solid ZrF4 (C2/c), etch reaction ZrF4(s) + 2 Hhfac(g) → ZrF2(hfac)2(g) + 2 HF(g) by rev-vdW-DF2//r2SCAN+rVV10 (remark: only r2SCAN+rVV10 has a lab check's verdict) => ΔE_overall per atom removed 1.68 eV
F-terminated m-HfO2(-111) (18.3 F nm⁻²), reaction Hf* + 4 F* + 4 HCl(g) → Hf vacancy + HfCl4(g) + 4 HF(g) at a top Hf atom (originally bonded to already come out onto the surface, 6.3 Å from its site, and has 6 F), for a reconstructed variant of the surface, lateral cell area 1.31 nm² by rev-vdW-DF2//r2SCAN+rVV10 (remark: r2SCAN+rVV10 missed its lab check on which materials etch; the surface has many rebuilt forms, and lower ones may exist; the surface is metastable, as it has a lower form) => ΔE_overall per atom removed 3.08 eV